When rock-salt scandium nitride (Fm-3m) is calculated with r2SCAN, the density is 4.30 g/cm³, the energy above competing phases is -280 meV/atom and the cohesive energy is 6.59 eV/atom. In experiments on it, the density is 4.21 g/cm³ (cubic, theoretical (fully dense) density) and the cohesive energy is 6.7 eV per atom (rock-salt).